crystal  case  functional  remark  result
EtSH adsorbed on amorphous SiO2 with 4.1 OH per nm²  coverage 0.69 per nm², intact  RPBE-D3//r2SCAN+rVV10  the same calculation in r2SCAN+rVV10 missed its lab check; one small patch, and a learned potential made the glass; the surface is metastable, as it has a lower form  adsorption energy (negative if bound) -0.74 eV
amorphous InGaZnO4 of low density (5.24 g/cm³)  O atom (bonded to 2 In and 2 Zn at 2.02 to 2.23 Å), defect-free, quenched sample 4  HSE06 on r2SCAN geometries  such values missed their lab check; a learned potential made the glass  ¹⁷O quadrupole coupling constant (C_Q) 1.64 MHz